Computed values

Calculations on the Si-O pair (Si on Al's site and O off-centre on a vacant Ni site) in intermetallic NiAl (Pm-3m, #221) (CsCl-type lattice, 108-site supercell, 2.63 Å apart on sites 2.48 Å apart, with 1 host neighbour(s) in common, O next to 3 Al and 1 Ni) with RPBE on rescaled r2SCAN geometries (remark: not checked against measurements; may include binding to the vacancy beside O) yield a binding energy (positive if they attract) of -0.187 eV. Calculations on an individual Al adatom at the Au(111) B-step with triangular microfacets with transition-state theory on PBEsol with r2SCAN+rVV10's prefactor (remark: the same calculation in r2SCAN+rVV10 missed its lab check on barriers; the adatom is metastable, as it's lower once it enters or rearranges the surface; the prefactor is assumed, and may be tenfold off; only a scale, as the barrier is under 3 kT) yield a rate per path of descending the step by exchange (25 °C) of 1.2e+12 s⁻¹, a rate per path of descending the step by exchange (100 °C) of 1.5e+12 s⁻¹, a rate per path of descending the step by exchange (250 °C) of 1.9e+12 s⁻¹ and a rate per path of descending the step by exchange (400 °C) of 2.2e+12 s⁻¹. With binary-encounter-Bethe (BEB) theory on Hartree-Fock orbitals with an ωB97M-V threshold, we obtain for gaseous Pt(CO)2(NMe3) (name: dicarbonyl(trimethylamine)platinum) (remark: not checked against measurements) an electron-impact ionization rate coefficient (Maxwellian electrons, kT = 2 eV) of 6.9e-16 m³/s, an electron-impact ionization rate coefficient (Maxwellian electrons, kT = 3 eV) of 4.6e-15 m³/s, an electron-impact ionization rate coefficient (Maxwellian electrons, kT = 5 eV) of 2.7e-14 m³/s and an electron-impact ionization rate coefficient (Maxwellian electrons, kT = 10 eV) of 1.4e-13 m³/s. With r²SCAN, we obtain for an O atom (bonded to 2 Ga; 3.73 Å from the defect) at interstitial H (charge -1; as a hydroxyl; nearest metals Ga at 2.4 Å, Ga at 2.5 Å, Ga at 2.8 Å, Ga at 3.0 Å and Ga at 3.2 Å) in Ga-Zn-O in the amorphous phase (Ga:Zn at. ratio 5:1) (remark: not checked against measurements; a learned potential made the glass; metals trap two of the electrons; includes a lasting rearrangement of the glass; without the cell's charged background, about 0.2 eV higher per unit of positive charge; with the core hole its sign may differ) an initial-state O 1s binding-energy shift (relative to its element's mean in the defect-free film) of -0.50 eV and an initial-state O 1s binding-energy shift (relative to the same atom without the defect) of 0.09 eV.